Computed values

r2SCAN+SOC gives the (100) surface of beta-Sn (space group I41/amd) (11.6 Å film) a work function of 4.1 eV. Experimentally, the (100) surface of Sn (I41/amd) has a work function of 4.4 eV ((100) face).